Computed values

Formula & Symmetry & Case & Theory & Calculated energy gap [eV] \\
\hline
Nb10SnPb & C2/m & -2.25% uniaxial strain along [100] & HSEsol & 0.0 \\
Cs2BaCl2Br2 & I4/mmm & on the lattice of Cs2PbCl2Br2 & LDA & 4.1 \\